Simulation summary

When an In atom (neighbours O at 2.09, 2.11, 2.11, 2.16 and 2.36 Å; H at 1.98 Å; nearest metal Zn at 3.31 Å; 1.95 Å from the defect) at an O vacancy holding one H (charge +1; as H on metal; the missing O was bonded to 3 In and 1 Zn; nearest metals In at 1.9 Å, In at 2.3 Å, In at 2.3 Å, Zn at 2.7 Å and In at 3.3 Å) in a-In-Zn-O (cation ratio In:Zn = 2:1) is calculated with r2SCAN ΔSCF (remark: not checked against measurements; a learned potential made the glass; without the cell's charged background, about 0.2 eV higher per unit of positive charge), the core-level In 3d binding-energy shift (relative to its element's mean in the defect-free film) is -0.37 eV.
We ran PBEsol ΔSCF on r2SCAN geometries on the Mg_In-P_In associate in InP (charge +1, atom: In with 4 P at 2.54 to 2.67 Å, 4.1 Å from the defect) (remark: such values missed their lab check, which had only other elements; one k-point can split like atoms by about 0.3 eV) and found that its core-level In 3d binding-energy shift (relative to the perfect crystal) is 0.36 eV.
When an In atom (neighbours O at 2.08, 2.19, 2.19, 2.21, 2.27 and 2.47 Å; nearest metal Ga at 3.12 Å; 3.1 Å from the defect) at interstitial H (charge +1; as a hydroxyl; nearest metals Ga at 2.4 Å, In at 2.6 Å, In at 2.7 Å, In at 2.9 Å and Ga at 3.1 Å) in amorphous In-Ga oxide (In:Ga = 1:2) is calculated with HSE06 ΔSCF on r2SCAN geometries (remark: not checked against measurements; a learned potential made the glass; without the cell's charged background, about 0.2 eV higher per unit of positive charge), the core-level In 3d binding-energy shift (relative to its element's mean in the defect-free film) is 0.24 eV.
We ran r2SCAN ΔSCF on an In atom (with a share of the trapped electrons; neighbours O at 2.10, 2.10, 2.29, 2.42 and 2.51 Å; nearest metal In at 2.88 Å; 3.04 Å from the defect) at interstitial H (charge -1; as a hydroxyl; nearest metals Ga at 2.5 Å, In at 2.6 Å, In at 2.7 Å, In at 3.0 Å and In at 3.2 Å) in amorphous In-Ga-Zn oxide (In:Ga:Zn = 2:3:1) (remark: not checked against measurements; a learned potential made the glass; it may ionize in a larger cell; metals trap two of the electrons, and in HSE06 such forms are almost never as stable as charge +1; without the cell's charged background, about 0.2 eV higher per unit of positive charge) and found that its core-level In 3d binding-energy shift (relative to its element's mean in the defect-free film) is -0.60 eV.
When an In atom (with a share of the trapped electrons; neighbours O at 2.09, 2.23, 2.23 and 2.42 Å; nearest metal Zn at 2.74 Å; 4.04 Å from the defect) at interstitial H (charge -1; as a hydroxyl; nearest metals Zn at 2.2 Å, In at 2.4 Å, Zn at 2.4 Å, Zn at 2.7 Å and Zn at 3.0 Å) in amorphous multicomponent oxide with In, Ga and Zn cations in a mole ratio of 1:1:2 is calculated with r2SCAN ΔSCF (remark: not checked against measurements; a learned potential made the glass; it may ionize in a larger cell; metals trap two of the electrons, and in HSE06 such forms are almost never as stable as charge +1; without the cell's charged background, about 0.2 eV higher per unit of positive charge), the core-level In 3d binding-energy shift (relative to its element's mean in the defect-free film) is -0.66 eV.
When an In atom (with a share of the trapped electrons; neighbours O at 2.06, 2.09, 2.11 and 2.25 Å; nearest metal In at 2.85 Å; 6.52 Å from the defect) at interstitial H (charge -1; as a hydroxyl; nearest metals In at 2.5 Å, In at 2.5 Å, In at 2.6 Å, In at 2.8 Å and In at 3.2 Å) in amorphous In-Ga oxide (In:Ga = 3:1) is calculated with r2SCAN ΔSCF (remark: not checked against measurements; a learned potential made the glass; metals trap two of the electrons, and in HSE06 such forms are almost never as stable as charge +1; includes a lasting rearrangement of the glass; without the cell's charged background, about 0.2 eV higher per unit of positive charge), the core-level In 3d binding-energy shift (relative to its element's mean in the defect-free film) is -0.40 eV.
When an In atom (bonded to 4 O at 1.98 to 2.32 Å; 2.9 Å from the defect's centre; 1.6 Å into the amorphous SiO2 from the interface) at an O vacancy with added N (charge +5; 0.5 Å into the amorphous InGaZnO4 from the interface) in a stack of amorphous InGaZnO4 capped with amorphous SiO2 is calculated with r2SCAN ΔSCF on HSE06 geometries (remark: atoms' shifts narrowly missed their lab check; one small model of the interface; includes a wider rearrangement of the stack; an unsure alignment; atoms move off their sites; the passivant doesn't stay bonded at the defect; includes this model's interface dipole), the core-level In 3d binding-energy shift (relative to the mean line inside the amorphous InGaZnO4 without the defect) is 2.09 eV.
When In on Ga's site next to Li on Ga's site in β-Ga2O3 (C2/m) (charge -2, on the Ga site with 6 O at 1.94 to 2.07 Å, atom: In with 6 O at 2.10 to 2.22 Å, part of the defect) is calculated with r2SCAN ΔSCF (remark: such values missed their lab check, which had only other elements), the core-level In 3d binding-energy shift (relative to In on Ga's site at charge 0) is -0.91 eV, the initial-state part of the In 3d shift (relative to In on Ga's site at charge 0) is -0.92 eV and the final-state (screening) part of the In 3d shift (relative to In on Ga's site at charge 0) is 0.01 eV.
We ran LAK ΔSCF on r2SCAN geometries on an In atom (neighbours O at 2.08, 2.11, 2.14, 2.17 and 2.21 Å; nearest metal Zn at 3.00 Å; 2.44 Å from the defect) at an O vacancy (charge +2; the missing O was bonded to 3 In and 1 Zn; nearest metals Zn at 2.2 Å, In at 2.4 Å, In at 2.5 Å, In at 2.6 Å and In at 3.0 Å) in amorphous multicomponent oxide with In, Ga and Zn cations in a mole ratio of 5:1:3 (remark: not checked against measurements; a learned potential made the glass; without the cell's charged background, about 0.2 eV higher per unit of positive charge) and found that its core-level In 3d binding-energy shift (relative to its element's mean in the defect-free film) is 0.55 eV.
When an In atom (with a share of the trapped electrons; neighbours O at 2.09, 2.18, 2.23 and 2.42 Å; nearest metal Ga at 2.58 Å; 3.24 Å from the defect) at an O vacancy holding one H (charge -1; as H on metal; the missing O was bonded to 3 Ga; nearest metals Ga at 1.7 Å, Ga at 1.8 Å, Ga at 2.2 Å, In at 3.2 Å and Ga at 3.4 Å) in a-In-Ga-O (cation ratio In:Ga = 1:5) is calculated with LAK ΔSCF on r2SCAN geometries (remark: not checked against measurements; a learned potential made the glass; metals trap two of the electrons, and in HSE06 such forms are almost never as stable as charge +1; without the cell's charged background, about 0.2 eV higher per unit of positive charge), the core-level In 3d binding-energy shift (relative to its element's mean in the defect-free film) is -0.30 eV.
When an In atom (with a share of the trapped electrons; neighbours O at 2.08, 2.20, 2.24 and 2.25 Å; nearest metal Zn at 2.71 Å; 2.08 Å from the defect) at an O vacancy (charge 0; the missing O was bonded to 3 In and 1 Zn; nearest metals Zn at 1.6 Å, In at 2.1 Å, In at 2.3 Å, In at 2.8 Å and In at 2.9 Å) in amorphous multicomponent oxide with In, Ga and Zn cations in a mole ratio of 5:1:6 is calculated with LAK ΔSCF on r2SCAN geometries (remark: not checked against measurements; a learned potential made the glass), the core-level In 3d binding-energy shift (relative to its element's mean in the defect-free film) is -0.59 eV.
We ran LAK ΔSCF on r2SCAN geometries on an In atom (neighbours O at 2.06, 2.13, 2.25 and 2.54 Å; H at 1.71 Å; nearest metal Zn at 3.05 Å; 1.71 Å from the defect) at an O vacancy with one H 2.8 Å away (charge -1; as H on metal; the missing O was bonded to 4 In; the metals nearest to the vacant site are In at 1.7 Å, In at 2.0 Å, In at 2.2 Å, In at 2.4 Å and Ga at 3.4 Å) in amorphous multicomponent oxide with In, Ga and Zn cations in a mole ratio of 3:2:1 (remark: not checked against measurements; a learned potential made the glass; it may ionize in a larger cell; metals trap two of the electrons, and in HSE06 such forms are almost never as stable as charge +1; without the cell's charged background, about 0.2 eV higher per unit of positive charge) and found that its core-level In 3d binding-energy shift (relative to its element's mean in the defect-free film) is -0.17 eV.
We ran LAK ΔSCF on r2SCAN geometries on a metal with a share of the trapped electrons at an O vacancy (charge 0) in amorphous InGaZnO4 with a low mass density of 4.75 g cm⁻³ (remark: not checked against measurements; a learned potential made the glass; some sites aren't minima in HSE06; some sites include a lasting rearrangement of the glass) and found that its core-level In 3d binding-energy shift (relative to its element's mean in the defect-free film, highest of 34 sites where that is In) is 0.38 eV, its scatter (1σ) of the core-level In 3d binding-energy shift (over 34 sites where that is In) is 0.35 eV, its core-level In 3d binding-energy shift (relative to its element's mean in the defect-free film, mean over the 16 sites where it's bonded to 3 O) is -0.14 eV and its core-level In 3d binding-energy shift (relative to its element's mean in the defect-free film, mean over the 16 sites where it's bonded to 4 O) is -0.30 eV.
We ran HSE06 ΔSCF on r2SCAN geometries on the nearest metal to an H on metal at an O vacancy holding one H (charge -1; with two electrons trapped on metals) in amorphous multicomponent oxide with In, Ga and Zn cations in a mole ratio of 10:1:1 (remark: not checked against measurements; a learned potential made the glass; without the cell's charged background, about 0.2 eV higher per unit of positive charge; most sites may ionize in a larger cell; some sites aren't minima in HSE06; some sites include a lasting rearrangement of the glass; most sites are probably less stable than at charge +1) and found that its core-level In 3d binding-energy shift (relative to its element's mean in the defect-free film, mean over 17 sites where that is In) is 0.01 eV, its core-level In 3d binding-energy shift (relative to its element's mean in the defect-free film, lowest of 17 sites where that is In) is -0.42 eV, its core-level In 3d binding-energy shift (relative to its element's mean in the defect-free film, highest of 17 sites where that is In) is 0.43 eV, its core-level In 3d binding-energy shift (relative to its element's mean in the defect-free film, mean over the 11 sites where it's bonded to 4 O and 1 H) is 0.08 eV and its core-level In 3d binding-energy shift (relative to its element's mean in the defect-free film, mean over the 6 sites where it's bonded to 5 O and 1 H) is -0.12 eV.
We ran LAK ΔSCF on r2SCAN geometries on an In atom (with a share of the trapped electrons; neighbours O at 2.12, 2.14, 2.22 and 2.25 Å; nearest metal In at 3.16 Å; 2.46 Å from the defect) at interstitial H (charge -1; as a hydroxyl; nearest metals In at 2.5 Å, In at 2.7 Å, In at 2.8 Å, In at 2.9 Å and In at 2.9 Å) in amorphous In2O3 (remark: not checked against measurements; a learned potential made the glass; it may ionize in a larger cell; metals trap two of the electrons, and in HSE06 such forms are almost never as stable as charge +1; includes a lasting rearrangement of the glass; without the cell's charged background, about 0.2 eV higher per unit of positive charge) and found that its core-level In 3d binding-energy shift (relative to its element's mean in the defect-free film) is -0.46 eV.
We ran r2SCAN ΔSCF on the nearest metal to an H on metal at an O vacancy holding one H (charge +1) in a-In-Zn-O (cation ratio In:Zn = 1:1) (remark: not checked against measurements; a learned potential made the glass; without the cell's charged background, about 0.2 eV higher per unit of positive charge; some sites include a lasting rearrangement of the glass) and found that its core-level In 3d binding-energy shift (relative to its element's mean in the defect-free film, mean over 7 sites where that is In) is 0.13 eV, its core-level In 3d binding-energy shift (relative to its element's mean in the defect-free film, lowest of 7 sites where that is In) is -0.12 eV, its core-level In 3d binding-energy shift (relative to its element's mean in the defect-free film, highest of 7 sites where that is In) is 0.64 eV, its core-level In 3d binding-energy shift (relative to its element's mean in the defect-free film, mean over the 4 sites where it's bonded to 4 O and 1 H) is 0.29 eV and its core-level In 3d binding-energy shift (relative to its element's mean in the defect-free film, mean over the 3 sites where it's bonded to 5 O and 1 H) is -0.08 eV.